## Mg4NbRh5(101) surface (No. 123), 12.2 Å thick film
DFT (PBEsol) results
D(E) averaged from about 0.2 eV below to about 0.2 eV above EF: 0.676 states/eV per atom

## InAl3N4 (No. 38), neutral missing Al atom (site 2 of 2), vs. pure elements, 32 atoms/cell
HSE06 hybrid DFT results
remark: doubtful: it includes the strain energy of another functional's geometry
E_f: 9.03 eV